First-principles data

1. theta-alumina, silicon–hydrogen defect pair ($\mathrm{Si_{Al}}$–$\mathrm{H_{i}}$), charge +1, spin 1/2, on the Al site with 4 O at a mean 1.77 Å, about C1 symmetry, nucleus: O with 1 Si at 1.66 Å and 2 Al at 1.91 to 1.96 Å, 2.16 Å from the atom with the most spin: DD-PBE0 on HSE06 geometries (remark: this charge is never the stable one; the sign means little, as η is near 1) ¹⁷O NQCC -4.04 MHz
2. ferroelectric orthorhombic hafnium oxide, magnesium–nitrogen defect pair (MgHf–NO), charge +2, spin 1/2, on the O site with 3 Hf at a mean 2.10 Å, about C1 symmetry, nucleus: O with 1 N at 1.34 Å, 1 Mg at 2.09 Å and 2 Hf at 2.39 to 2.83 Å, 1.34 Å from the atom with the most spin: r2SCAN on HSE06 geometries (remark: the electron may be partly the host's own) ¹⁷O NQCC -12.2 MHz, ∫(ρ↑ − ρ↓) dV over the atom's Voronoi cell 0.196 electrons